With PBEsol, we obtain for pseudomorphic Ag on Pd(110) (remark: the same calculation in r2SCAN+rVV10 missed its lab check on wetting) an energy per atom to add ML 1, referenced to strain-free bulk metal (negative if wetting) of -0.51 eV, a film growth energy per atom for monolayer 2, referenced to the relaxed bulk metal of -0.04 eV, a film growth energy per atom for monolayer 3, referenced to the relaxed bulk metal of -0.01 eV, a change in surface energy on adding the first monolayer, relative to the bulk metal of -0.76 J/m², a first-layer binding energy per atom with respect to isolated gas-phase atoms (positive if bound) of 3.59 eV and an energy change per atom on swapping the first monolayer with the substrate's outermost layer of 0.42 eV.